- PdAgO2 (No. 47), -2% biaxial strain in the (001) plane: DFT-r2SCAN DOS near EF (about ±0.2 eV) 0.442 states/eV per atom, mean magnitude of the group velocity on the Fermi surface 3.242 10⁵ m/s, E(ε) − E(0) 5.327 meV/atom, mean in-plane stress σ∥ (positive = tensile) -3.045 GPa
- VB3 (No. 166): vdW-DF3-opt2 DOS near EF (about ±0.2 eV) 0.305 states/eV per atom
- Ti2VWN2 (No. 99): DFT-PBEsol DOS near EF (about ±0.2 eV) 0.652 states/eV per atom, Drude ħω_p (rms average over x, y and z) 4.074 eV, free-carrier plasma energy in the ab plane 4.865 eV, c-axis Drude plasma frequency 1.563 eV, directionally averaged resistivity–mean free path product 11.37 10⁻¹⁶ Ω m², ρλ perpendicular to the c-axis 8.307 10⁻¹⁶ Ω m²
- CaIr2O6 (P-31m), on the lattice of BaIr2O6: DFT-r2SCAN DOS near EF (about ±0.2 eV) 0.528 states/eV per atom, spin polarisation near the Fermi level -92.87 %, highest spin moment of any atom 1.093 μB
- ScIrZn2 (No. 139): optB88-vdW DOS near EF (about ±0.2 eV) 0.353 states/eV per atom, mean magnitude of the group velocity on the Fermi surface 6.526 10⁵ m/s
- BaIrRh (No. 74): optB88-vdW DOS near EF (about ±0.2 eV) 1.173 states/eV per atom
- antiperovskite Co3ZnC: DFT-r2SCAN DOS near EF (about ±0.2 eV) 0.780 states/eV per atom, spin polarisation near the Fermi level -59.28 %, highest spin moment of any atom 1.573 μB
- NbWTi2Si4 (No. 25): optB88-vdW DOS near EF (about ±0.2 eV) 0.554 states/eV per atom
- Ag2CuSbSe4 (No. 121): DFT-r2SCAN DOS near EF (about ±0.2 eV) 0.172 states/eV per atom
- WC-type niobium(III) nitride (No. 187): DFT-PBEsol DOS near EF (about ±0.2 eV) 0.125 states/eV per atom
- TaRhCo (No. 194): MGGAC DOS near EF (about ±0.2 eV) 0.935 states/eV per atom
- LaNiZnGe (No. 160): r2SCAN+rVV10 DOS near EF (about ±0.2 eV) 0.626 states/eV per atom, mean magnitude of the group velocity on the Fermi surface 3.880 10⁵ m/s, Drude ħω_p (rms average over x, y and z) 4.110 eV, free-carrier plasma energy in the ab plane 4.455 eV, c-axis Drude plasma frequency 3.312 eV, directionally averaged resistivity–mean free path product 14.37 10⁻¹⁶ Ω m²